(001)-oriented beta-tin Si surface, 10.5 Å film | revPBE (remark: doubtful: it includes the strain energy of another functional's geometry) | E_surf 0.72 J/m2 [lab value: Si (Fd-3m): surface energy = 1.24 J/m²]
AsSbSe2Te (R3m) | PET-OMat-S+D3(BJ) (machine-learned potential) | cell volume per atom 26.0 Å³ per atom
(11-20)-oriented MgZn2O3 surface (P3m1), 4.9 Å film | r2SCAN+D3(BJ)-ATM | electron affinity (EA) 3.41 eV
WReO6 (P4/mmm), Nb atom occupying a Re lattice site (Nb_{Re}), 1 in 4 | GGA-PBEsol | a-axis length 5.378 Å | lattice constant c 3.807 Å | average bond length at the dopant site (6 nearest neighbors) 1.953 Å | volume change per atom 1.338 %
Mo2S3Te (P3m1), neutral Mo self-interstitial (Mo_{i}), 24-atom cell, from the pure elements | LDA (remark: doubtful: it includes the strain energy of another functional's geometry) | defect formation enthalpy ΔHf 2.76 eV
In2GaAsSb2 (Imm2) | GGA-PBE | frequency of the lowest Γ-point optical mode (negative values denote imaginary frequencies) 39.10 cm^-1
(110)-oriented W6Mo surface (C2/m), 8.7 Å film | GGA-PBEsol | E_surf 3.79 J/m2
BeLa3PS4 (P-43m), Al atom occupying a Be lattice site (Al_{Be}), 1 in 4 | PET-OMat-S (machine-learned potential) | energy of substitution 0.26 eV
(11-20)-oriented Si3CGe2 surface (P3m1), 5.5 Å film | GGA-PBEsol | WF 4.84 eV
VFe2Al (Fm-3m), Mn atom occupying a Fe lattice site (Mn_{Fe}), 1 in 16 | r²SCAN | DOS within ~0.4 eV of EF 0.213 states/eV per atom
TiS2 (I-42d), (110) surface, 9.6 Å film | r²SCAN (remark: doubtful: the cells may differ in a second way, such as a distortion that only some of them made, so their differences needn't come from the stated change) | electron affinity (EA) 5.29 eV
Si2GeO6 (C2) | MACE-MPA-0 (machine-learned potential) | ΔE_mix vs. P3221 SiO2 and P3221 GeO2 8.072 meV atom⁻¹
BaLaFe2O6 (Fm-3m) | GGA-PBEsol | formation energy per atom -2.27 eV per atom
jervisite (NaScSi2O6), (001) surface, 7.7 Å film | GGA-PBEsol | E_surf 1.35 J/m2
(100)-oriented rutile SnO2 surface, 11.9 Å film | GGA-PBEsol | VBM depth below vacuum 8.04 eV [lab value: SnO2 (P42/mnm): ionisation energy = 7.9 eV]
Ge (P-3m1), neutral vacancy (V_{Ge}), under +1.5% of biaxial strain in the (0001) plane, 36-atom cell, from the pure elements | SevenNet-0 (machine-learned potential) | defect formation enthalpy ΔHf 1.08 eV [lab value: Ge (Fd-3m): vacancy formation energy = 2.01 eV]